DFT results

With hybrid DFT (HSE06), we obtain for CuSrGe$_{3}$ (I4mm, tetragonal) a theoretical band gap of 0.00 eV.
Calculations on ZrCdN$_{2}$ (I4$_{1}$/amd, tetragonal) with DFT (LDA) yield a theoretical band gap of 0.51 eV.